Computed values

formula, symmetry, case, theory, result
CsNC, Amm2, "neutral N vacancy, 36-site supercell, all Δμ = 0 relative to the elemental phases", PBEsol, defect formation enthalpy ΔHf 5.44 eV
Sb2STe2, R3m, "sheet, 1 layer", PBE+D3(BJ), average nearest-neighbor distance ⟨dNN⟩ 2.897 Å; thickness excluding van der Waals radii 7.158 Å; length of lattice vector a 4.117 Å
NbW3S8, Pmm2, "neutral S vacancy (site 3 of 4), 24-atom cell", GFN1-xTB (tight binding), electronic DOS in a window of about ±0.4 eV centered on the Fermi energy 0.197 states/eV per atom
NbWS4, Pm, -, PBE, electronic DOS in a window of about ±0.4 eV centered on the Fermi energy 0.365 states/eV per atom